Simulation summary

compound & space group & theory & formation enthalpy [eV per atom] & observed \\
\hline
Na$_{2}$YCl$_{5}$ & No. 63 & r²SCAN+rVV10 & -2.4 & - \\
Nb$_{12}$Ge$_{3}$As & No. 47 & DFT-r2SCAN & -0.4 & - \\
C$_{12}$H$_{16}$FeN$_{6}$O$_{2}$S$_{2}$ & No. 2 & r²SCAN+rVV10 & -0.2 & - \\
Sc$_{4}$RhIr & No. 15 & DFT-r2SCAN & -0.7 & - \\
Sr4Bi4Mn2Nb4O23 & C2/m & r²SCAN+U & -2.6 & - \\
trigonal AlPaGeO6 & No. 163 & DFT-r2SCAN & -3.0 & - \\
CaAl$_{2}$Si$_{2}$O$_{8}$ (CAS2) & No. 2 & DFT-r2SCAN & -3.2 & CaAl2Si2O8 (anorthite, P-1): formation enthalpy = -4243 kJ/mol (298.15 K) \\
Y$_{3}$Mg$_{3}$Co & No. 227 & DFT-r2SCAN & -0.1 & - \\